DFT results

## BMe3 adsorbed on amorphous HfO2 with 6.7 OH per nm², coverage 0.84 per nm², intact
RPBE-D3//r2SCAN+rVV10 results
remark: not checked against measurements; one small patch, and a learned potential made the glass
adsorbate binding energy E_b (more negative = stronger binding): -0.65 eV

## interstitial N at the coincidence interface of RhAl(110) with O-terminated α-quartz SiO2(0001), Γ = 1/1.25 atoms/nm², 10:6 interface supercell, twisted by 0°, SiO2 lattice strained 0.9% and -1.1%
r²SCAN results
remark: not checked against measurements; an idealized interface, with no sites tried inside the SiO2; the partner has distorted; the conductor would break within itself first; the fracture surfaces are metastable; the bare oxygen-rich face may have a lower form
bulk-to-free-surface segregation energy of an interstitial solute, bulk RhAl to RhAl fracture surface (negative ⇒ segregation favoured): -3.41 eV

## a-Ga2O3, Ga atom (bonded to 4 O; 2.87 Å from the defect) at interstitial H (charge -1; as H on metal; nearest metals Ga at 1.6 Å, Ga at 2.4 Å, Ga at 2.6 Å, Ga at 2.9 Å and Ga at 2.9 Å)
r²SCAN results
remark: not checked against measurements; a learned potential made the glass; the structure isn't a minimum in HSE06; usually not the lowest form at this charge; without the cell's charged background, about 0.2 eV higher per unit of positive charge; with the core hole its sign may differ
initial-state Ga 1s core-level shift (CLS) from the mean Ga binding energy in the defect-free film: 0.09 eV
defect-induced initial-state shift in the Ga 1s binding energy of the same atom: 0.10 eV

## rearranged form of amorphous Al2O3 with OH, after adsorbing 5.4 HF per nm², removal of one surface atom as H2O(g), 1.11 nm² cell
rev-vdW-DF2//r2SCAN+rVV10 results
remark: not checked against measurements; a rebuilt layer, which a real surface needn't reach; an upper bound; one patch of a glass that a learned potential made
removal energy of the most easily removed site found, with surface species providing any ligands: 0.96 eV

## bixbyite In2O3 (Ia-3), S on O's site, charge +3, spin 1/2, about C1 symmetry
PBEsol on HSE06 geometries results
remark: this charge is never the stable one
total spin population on the In atoms: 0.03 electrons
total spin population on the O atoms: 0.62 electrons
total spin population on the S atoms: 0.36 electrons

## amorphous SiO2 with 4.1 OH per nm², reaction Mo(CO)6 → Mo(CO)5* + CO at a full inhibitor layer of trimethoxy(phenyl)silane (bound by SiPh(OMe)3 + H* → SiC8H11O2* + CH4O; 2.1 per nm²), less one molecule per cell,, 1.45 nm² cell, gas at 10 Pa
transition-state theory on rev-vdW-DF2//r2SCAN+rVV10 results
remark: not checked against measurements; one patch of a glass that a learned potential made; the reference layer relaxed to a lower form; the slab has a lower form; with estimated vibrations
Arrhenius activation energy referenced to the adsorbed state at 250 °C: 1.30 eV
decadic logarithm of the rate coefficient in s⁻¹ for reaction out of the adsorbed state at 250 °C: -0.3
log k_b (base 10, backward reaction, s⁻¹) at 250 °C: 8.0
log10 γ (γ = reaction probability per collision) at 250 °C: -11.4

## wurtzite-structure Al0.75Sc0.25N with 8.33% of its cation sites occupied by La, (0001) film, biaxial strain ε = -2%, one quasi-random cation arrangement in an Al32Sc12La4N48 cell
r²SCAN results
remark: the same calculation in r2SCAN+rVV10 missed its lab check
squared thickness-mode coupling factor k_t²: 9.4 %

## hexagonal niobium disilicide (P6_422), (11-20) slab, outer planes as cut: Si2/Nb2Si2/NbSi2/Si2 at depths of 0.0/0.1/1.3/2.4 Å
optB88-vdW//rev-vdW-DF2 results
remark: not checked against measurements
specific surface energy: 2.04 J/m2